First-principles data

crystal, symmetry, functional, result
HfRh6Ge4, P-6m2, DFT (r2SCAN), field gradient Vzz (Hf) -10.4 ×10²¹ V/m²; field gradient's asymmetry (Hf) 0.00; quadrupole coupling size (Hf) 846 MHz; highest NQR line (Hf) 181 MHz
Rb2Li2CeO4, "C2/m, no. 12", DFT (r2SCAN), elastic constant (C11) 143 GPa; elastic constant (C12) 32.9 GPa; elastic constant (C13) 26.6 GPa; elastic constant (C22) 167 GPa; elastic constant (C23) 21.8 GPa; elastic constant (C33) 97.3 GPa
CdVBr4, "C2/m, no. 12", r2SCAN+U+rVV10 shifted to the HSE06 gap, refractive index at long wavelengths 1.99; electronic permittivity 3.98; refractive index at 589 nm 2.05; birefringence at long wavelengths 0.077; birefringence at 589 nm 0.095; Abbe number 24
Mg2Co5SnB2, "P4/mbm, no. 127", DFT (r2SCAN), plasma frequency 2.06 eV; rms Fermi velocity 2.56 ×10⁵ m/s; resistivity times mean free path 33.5 ×10⁻¹⁶ Ω m²; lowest plasma frequency 1.57 eV; highest plasma frequency 2.79 eV; resistivity times mean free path along best axis 19.1 ×10⁻¹⁶ Ω m²
K4InPu3O12, "P-1, no. 2", r2SCAN+U, volume 15.1 Å³/atom
La3Co, "Pnma, no. 62", DFT (r2SCAN), site moments (Co) 0.08 μB
Hf3Au2Al4, "C2/m, no. 12", DFT (r2SCAN), interband ε2 (0.5 eV) 40; interband ε2 (0.75 eV) 32; interband ε2 (1 eV) 30; interband ε2 (1.25 eV) 27; interband ε2 (1.5 eV) 25; interband ε2 (2 eV) 19
Na2PaPuS4, "P2/m, no. 10", DFT (r2SCAN), calculated band gap with spin-orbit coupling 0.00 eV